Compound	Symmetry	System	Method	Work function [eV]
tetragonal ytterbium copper arsenide YbCuAs2 (100)	P4/nmm, no. 129	thickness t = 9.7 Å	PBEsol	4.34
cubic CaLaCuGa intermetallic	F-43m, no. 216	(110) surface, thickness t = 12.8 Å	rMS-RPBEl	2.87
monoclinic Sr2Ag2Ga intermetallic	C2/c, no. 15	(100) surface, thickness t = 20.0 Å	AM05	1.43
rhombohedral C2NTa4 (11-20)	R-3m, no. 166	thickness t = 6.2 Å	LDA	3.74
rhombohedral yttrium tin carbide Y2SnC (11-20)	R-3m, no. 166	thickness t = 7.2 Å	r2SCAN+D3(BJ)	2.24
tetragonal Mg4Ag5Bi intermetallic	P4/mmm, no. 123	(110) surface, thickness t = 9.5 Å	r²SCAN	3.98
V7Sn	I4/mmm	(100) surface, 8.5 Å film	r2SCAN+SOC	4.57
trigonal CHf4N3 (10-10)	P-3m1, no. 164	thickness t = 10.9 Å	r²SCAN	3.54
tetragonal CHfN2Zr2 (100)	I4/mmm, no. 139	thickness t = 9.7 Å	LDA	2.91
WPtAu	P4/nmm	(100) surface, 6.9 Å film	PBEsol	4.88
calcium iridium phosphide CaIrP	-	(100) surface slab, ≈8-Å-thick layer, indices in the ordered crystal's lattice basis	HISS	3.36
monoclinic CCr2Sc2Si2 (100)	C2/m, no. 12	thickness t = 12.7 Å	vdW-DF-cx	3.41
Sc2ZrGa2 intermetallic	-	(101) surface slab, ca. 12 Å thick, in the ordered crystal's own setting, outermost Ga sites occupied by In	PBEsol	3.56
orthorhombic LaPdSn2 intermetallic	Cmcm, no. 63	(001) surface, thickness t = 9.3 Å	rMS-RPBEl	3.84
tetragonal As4BiLa5 (110)	I4/mmm, no. 139	thickness t = 9.3 Å	HSE06	3.79
RhS3Sb	-	Ni(Rh) in a sheet, substituted fraction x = 1/8	HSE06	5.55
monoclinic Ta2WMo6 intermetallic	C2/m, no. 12	(110) surface, thickness t = 8.4 Å	HSE06	3.96
Ni3Cu	P4/mmm	(110) surface, 7.0 Å film	r2SCAN+rVV10	4.92
tetragonal SrMg2Ir2 intermetallic	I4/mmm, no. 139	(100) surface, thickness t = 8.7 Å	PBEsol	3.70
rhombohedral Rh3Al4 intermetallic	R-3m, no. 166	(0001) surface, thickness t = 20.2 Å	r²SCAN	4.54
tetragonal Pt2CuAl intermetallic	I4/mmm, no. 139	(100) surface, thickness t = 6.0 Å	r²SCAN	4.98
Ag4Cu3	C2/m	(110) surface, 10.9 Å film	r2SCAN+SOC	4.26
trigonal La3P2S (11-20)	P-3m1, no. 164	thickness t = 6.3 Å	TM	2.82
rhombohedral Ag4Cu3Al intermetallic	R3m, no. 160	(11-20) surface, thickness t = 4.2 Å	LDA	4.49